Simulation summary

Formula; Space group; Theory; Electrons per atom (filled shells, O 2p); Band centre from the valence band top (filled shells, O 2p) [eV]
Sr₂GdTaO₆; No. 12; DFT (r2SCAN); 5.0; -1.82